Computed values

r²SCAN+rVV10 predicts that a single W adatom on Ga-substituted Cu(111) (Ga in 1/4 of the top layer) (remark: functionals disagree on its spin; the added element's arrangement is assumed) has a ΔE_ex (exchange with a surface atom) of -2.068 eV.